At the r²SCAN ΔSCF on r²SCAN+rVV10 geometries level, an F atom (bonded to Hf of the surface; one of 2 alike) of reacted NF3 (split into NO (with O from the slab, with no bond to the surface) and 3 × F (on Hf)) on amorphous HfO2 with 6.7 F per nm² (coverage 0.84 per nm²) (remark: its lab check passed, but had no case like this; one small patch, and a learned potential made the glass; the surface is metastable, as it has a lower form; other products may be lower) shows a core-level F 1s binding energy (from the vacuum level of the adsorbate-free surface, calibrated to one measured line) of 689.99 eV.